Simulation summary

We ran transition-state theory on ωB97M-V//r2SCAN+rVV10 on the reaction O-H* + Ru(tmm)(CO)3 → O-Ru(CO)3(tmm·H)* (Ru(tmm)(CO)3 = tricarbonyl(trimethylenemethane)ruthenium) at a full inhibitor layer of butylphosphonic acid (bound by BuPO3H2 + OH* → PC4H10O3* + H2O; 5.4 per nm²) on amorphous Al2O3 with 7.2 OH per nm² (1.11 nm² cell, gas at 10 Pa) (remark: not checked against measurements; a structure isn't fully relaxed; from a constrained structure, not a true saddle; one patch of a glass that a learned potential made; the reference layer relaxed to a lower form; the slab has a lower form; with estimated vibrations) and found that its log10(k/s⁻¹) from the adsorbed state at 250 °C is -119.2.

We ran transition-state theory on optB88-vdW//r2SCAN+rVV10 on the reaction Ru(tmm)(CO)3 → C7H5O3Ru* + H* (by C-H scission; Ru(tmm)(CO)3 = tricarbonyl(trimethylenemethane)ruthenium) at a full inhibitor layer of benzaldehyde (bound by benzaldehyde → C7H5O* + ½ H2; 2.5 per nm²) on pristine Ru(0001) (A = 1.57 nm², P = 10 Pa) (remark: not checked against measurements; the inhibitors move aside, over an unknown barrier; with estimated vibrations) and found that its log10(k/s⁻¹) from the adsorbed state at 250 °C is -9.1.

When the reaction N-H* + Ru(tmm)(CO)3 → N-Ru(CO)3(tmm·H)* (Ru(tmm)(CO)3 = tricarbonyl(trimethylenemethane)ruthenium) at a full inhibitor layer of benzenethiol (bound by PhSH + NH2* → C6H5S* + NH3; 3.4 per nm²) on a-Si3N4 with 4.3 NH2/nm² and 4.3 NH/nm² (A = 1.16 nm², P = 10 Pa) is calculated with transition-state theory on ωB97M-V//r2SCAN+rVV10 (remark: not checked against measurements; from a constrained structure, not a true saddle; its edge-sharing tetrahedra may be unusually reactive; one patch of a glass that a learned potential made; the slab has a lower form; with estimated vibrations), the log10(k/s⁻¹) from the adsorbed state at 250 °C is -27.8.

When the reaction Zr(NMe2)4 → Zr(NMe2)3* + NMe2* (Zr(NMe2)4 = tetrakis(dimethylamido)zirconium) at a full inhibitor layer of acetic acid (bound by AcOH → C2H3O2* + ½ H2; 7.4 per nm²) on bare W(110) (1.48 nm² cell, gas at 10 Pa) is calculated with transition-state theory on rev-vdW-DF2//r2SCAN+rVV10 (remark: not checked against measurements; from a constrained structure, not a true saddle; the inhibitors move aside, over an unknown barrier; with estimated vibrations), the log10(k/s⁻¹) from the adsorbed state at 250 °C is -53.0.

When the reaction [C8H10N]* + Ru(EtCp)2 → EtCp* + [C8H10N]Ru(EtCp)* (Ru(EtCp)2 = bis(ethylcyclopentadienyl)ruthenium) at a full inhibitor layer of N,N-dimethylaniline (bound by PhNMe2 → C8H10N* + ½ H2; 2.2 per nm²) on TiN (100), bare (A = 1.78 nm², P = 10 Pa) is calculated with transition-state theory on rev-vdW-DF2//r2SCAN+rVV10 (remark: not checked against measurements; from a constrained structure, not a true saddle; its electronic state is in doubt; with estimated vibrations), the log10(k/s⁻¹) from the adsorbed state at 250 °C is -52.7.

We ran transition-state theory on rev-vdW-DF2//r2SCAN+rVV10 on the reaction Ru(EtCp)2 → Ru(EtCp)* + EtCp* (Ru(EtCp)2 = bis(ethylcyclopentadienyl)ruthenium) at a full inhibitor layer of 1-octanethiol (bound by OctSH → C8H17S* + ½ H2; 6.1 per nm²) on pristine Cu(111) (A = 1.48 nm², P = 10 Pa) (remark: not checked against measurements; from a constrained structure, not a true saddle; the inhibitors move aside, over an unknown barrier; with estimated vibrations) and found that its log10(k/s⁻¹) from the adsorbed state at 250 °C is -109.1.

We ran transition-state theory on rev-vdW-DF2//r2SCAN+rVV10 on the reaction O-[C3H9Si]* + TiBr4 → O-TiBr3* + [C3H9Si]Br at a full inhibitor layer of (dimethylamino)trimethylsilane (bound by SiMe3(NMe2) + H* → SiC3H9* + C2H7N; 0.7 per nm²) on methylated amorphous SiO2 with 2.8 × 10¹⁴ Si-CH3/cm² and 1.4 × 10¹⁴ OH/cm² (SiOCH model) (A = 1.45 nm², P = 10 Pa) (remark: not checked against measurements; one patch of a glass that a learned potential made; the slab may have a lower form; with estimated vibrations) and found that its log10(k/s⁻¹) from the adsorbed state at 400 °C is -0.7.

We ran transition-state theory on HSE06-D3(BJ)//r2SCAN+rVV10 on the reaction N-H* + HfCl4 → N-HfCl3* + HCl on a-Si2N2O surface with 1.7 NH2 nm⁻², 3.4 OH nm⁻² and 3.4 NH nm⁻² (A = 1.18 nm², P = 10 Pa) (remark: r2SCAN+rVV10 missed its lab check on sticking probabilities; a lower path may exist; includes a surface proton's move; its edge-sharing tetrahedra may be unusually reactive; one patch of a glass that a learned potential made; the slab has a lower form; with estimated vibrations) and found that its log10(k/s⁻¹) from the adsorbed state at 250 °C is -3.3.